DFT results

We ran PET-OMat-S (machine-learned potential) on RbCN (R3m) and found that its formation energy per atom is -0.3 eV per atom. In the lab, RbCN (Fm-3m) shows a formation enthalpy of -117 kJ/mol (298.15 K). We ran vdW-DF-cx on C16H8S3 (P212121) and found that its calculated min. direct gap is 2.852 eV. We ran optPBE-vdW on Cd2SnO3 (P-3m1) and found that its formation energy per atom is -1.1 eV per atom. We ran TPSS on CuAlOSe (P4/nmm) (under an applied pressure of 1 GPa) and found that its calculated electronic band gap is 0.0 eV. When HfSiO4 (I41/amd) is calculated with DFT-r2SCAN, the calculated electronic band gap is 6.0 eV. As measured, HfSiO4 (amorphous) has a band gap of 6.0 eV. We ran DFT-PBEsol on TaWFe4 (P-3m1) (remark: doubtful) and found that its formation energy per atom is -0.2 eV per atom. We ran PBEsol+SOC on Co3Pd5 (P4/mmm) and found that its total magnetic moment per atom is 0.9 μB per atom. We ran DFT-r2SCAN on ZrCdAl2 (P4/mmm) and found that its bulk elastic modulus is 104 GPa. We ran DFT-HSE06 on BaLi4Sb2 (R-3m) and found that its calculated min. direct gap is 1.675 eV and its direction-averaged hole mass m_h (harmonic mean) is 0.330 m₀. When In2Al4N3As3 (P3m1) is calculated with WC, the DOS within ~0.4 eV of E_F is 0.095 states/eV per atom. We ran DFT-PBEsol on PbCdSe2 (P3m1) (remark: without LO-TO splitting) and found that its maximum zone-center phonon frequency (no LO-TO splitting) is 180 cm^-1. When Mg3MoO6 (R3) is calculated with DFT-r2SCAN, the elastic modulus C33 is 266.6 GPa, the elastic modulus C44 is 74.76 GPa, the ν_H is 0.276, the polycrystalline longitudinal sound velocity is 7.936 km s⁻¹, the isotropic aggregate V_S is 4.415 km s⁻¹ and the Debye temperature from elastic constants is 670.0 K. When K4AuCuAsP (Cm) is calculated with rSCAN, the calculated min. direct gap is 1.338 eV. We ran DD-RSH-CAM on InGaAl5Sb7 (R3m) and found that its calculated min. direct gap is 0.967 eV. We ran PBEsol+DMFT on LaNiSb (P63/mmc) and found that its maximum long-time d-shell magnetic moment in the paramagnetic phase is 0.027 Bohr magnetons, its maximum instantaneous local moment of a d shell is 0.964 Bohr magnetons and its effective mass enhancement is 1.129. When BaMnAlIn2 (P4/mmm) is calculated with DFT-PBEsol, the DOS within ~0.2 eV of E_F is 0.450 states/eV per atom, the Voigt–Reuss–Hill shear modulus is 37.80 GPa, the Young's modulus (Voigt–Reuss–Hill average) is 95.16 GPa, the elastic modulus C11 is 184.8 GPa, the elastic modulus C12 is 6.75 GPa and the elastic modulus C13 is 13.55 GPa.